Compound, Symmetry, Theory, Result
Hg₃O(SO₄), Cm, r²SCAN, net magnetic moment 0.0 μB per atom
rubidium potassium rhodium fluoride (Rb₂KRhF₆), Fm3̄m, GGA-PBE, net magnetic moment 0.0 μB per atom
ZnAl2GeP4, P-42m, r²SCANh, net magnetic moment 0.0 μB per atom
W-Mn compound WMn, Pm3̄m, r²SCAN, volume 14 Å³ per atom